BiCu3Se4 (space group Cm) by HSE06 -> calculated band gap 0.00 eV
MgSnP2(110) (space group I-42d) by r2SCAN+rVV10 -> valence band maximum below the vacuum level 5.69 eV
Fe3Al2Ge (space group P63/mmc) by r2SCAN+DMFT at 600 K with a fixed double counting -> resistivity change with the assumed scattering rate scaled by 0.1 6 %, electronic thermal conductivity at 600 K from DMFT 9.2 W/mK
Nb2Pd (space group Fmmm) by r²SCAN -> calculated density 9.64 g/cm3, E_compound − E_competing phases -11 meV per atom, cohesive energy per atom 5.90 eV/atom, electronic DOS g(EF) 0.661 per eV per atom
BaBi2O4 (space group C2/m) by HSE06 -> HSE06 Fermi surface complexity factor for electrons 3.1, effective mass m* of electrons along the axis of smallest mass from the HSE06 hybrid functional 0.26 m_e, HSE06 electron effective mass along the heaviest direction 2.78 m_e, minimum vertical separation between the two lowest conduction bands near the CBM (HSE06) 0.43 eV, assured electron complexity factor (HSE06) 3.1, assured electron DOS mass mde calculated with the HSE06 hybrid functional 1.04 m_e
Zn3V2O8 (trizinc divanadate) (space group Cmce) by r²SCAN -> average volume per atom 11.1 Å³ per atom
defect chalcopyrite cadmium aluminum selenide(101) by r2SCAN+rVV10 (remark: may be polar) -> surface energy σ 0.63 J/m2
karrooite (magnesium dititanate) by HSE06 -> calculated direct band gap 4.58 eV, calculated density 3.68 g/cm3, E_compound − E_competing phases -9 meV per atom; vs measured: band gap = 3.6 eV (298 K), density = 3.58 g/cm³